{"formula": "Ag6PbO5 (silver lead oxide)", "sg": "I4mm, no. 107", "xc": "MACE-MPA-0 (machine-learned potential)", "volume [Å³/atom]": 16.8}
{"formula": "β1-trinickel silicide", "xc": "PET-OMat-S (machine-learned potential)", "longitudinal speed of sound in a polycrystal [km/s]": 6.771, "transverse speed of sound in a polycrystal [km/s]": 3.740, "elastic Debye temperature [K]": 562.7}
{"formula": "Be2RbBO3F2", "sg": "R32, no. 155", "xc": "r2SCAN+D3(BJ)", "mean electron effective mass [m_e]": 0.54}
{"formula": "theta-Ga2Cu", "case": "-2.25% biaxial strain in the (001) plane", "xc": "DFT (PBEsol)", "strain normal to the (001) plane [%]": 1.544}